Calculated properties

Calculations on Cd_Al in LaYPd4Al2 in P-6m2, no. 187 (1 out of 8) with OFR2 yield a density of states N(E) averaged over approximately EF ± 0.4 eV of 0.543 states/eV per atom. With optPBE-vdW, we obtain for neutral Ge_Ni in Pd3Ni3Ge2Si in P31m, no. 157 (cell size N_atoms = 27) a density of states N(E) averaged over approximately EF ± 0.4 eV of 0.304 states/eV per atom.